First-principles data

[DFT-r2SCAN] AlSiP3 in Pnma, at 600 K: median mean free path (MFP) of heat-conducting phonons = 26 nm, κ-weighted median phonon speed = 4.3 km s⁻¹, median relaxation time of heat-carrying phonons = 5.1 ps
[HSE06 + SOC] gallium(III) sulfide in R-3m, electron transport: thermopower at 900 K for a doping level of 1e+18 cm⁻³ = -514 uV/K, thermopower at 900 K for a doping level of 1e+19 cm⁻³ = -387 uV/K, thermopower at 900 K for a doping level of 1e+20 cm⁻³ = -202 uV/K, thermopower at 900 K for a doping level of 1e+21 cm⁻³ = -72 uV/K
[DFT-r2SCAN] NaCl-type manganese mononitride: Raman scattering efficiency S of the strongest mode = 0 ×10⁻⁹ per cm per sr, sum of the scattering efficiencies of all Raman lines = 0 ×10⁻⁹ per cm per sr
[HSE06 + SOC] Cu3AsS4 in P-43m: n_i(300 K) = 2.9e+20 cm^-3, n_i(600 K) = 3.2e+20 cm^-3, n_i(900 K) = 3.7e+20 cm^-3
[HSE06 + SOC] Ca4BiNTe in Cmcm, holes: thermopower at 600 K for a doping level of 1e+18 cm⁻³ = 440 uV/K, thermopower at 600 K for a doping level of 1e+19 cm⁻³ = 253 uV/K, thermopower at 600 K for a doping level of 1e+20 cm⁻³ = 117 uV/K
[r2SCAN+rVV10] ordered AgInTe0.5Se1.5 in C2: specific isochoric heat capacity c_v at T = 298 K = 0.238 kJ/(kg K)
[r2SCAN+rVV10] Ag2CdGeTe3Se in Cm, for T = 300 K: frequency at 50% cumulative lattice thermal conductivity for 100 nm grains = 33 cm^-1, frequency at 90% cumulative lattice thermal conductivity for 100 nm grains = 85 cm^-1
[DFT-r2SCAN] MgHfIrAl in F-43m (remark: signs depend on the cell's orientation): SHG coefficient d14 = -16.9 pm/V